Task: estimate the r2SCAN result for Cl1 Cs1 F2 in R-3m.
Answer: electronic permittivity by r2SCAN 2.40

Q: What does r2SCAN give for B2 Mg2 O4 Ti3 in P-6m2?
A: The net moment is 0.00 μB/atom.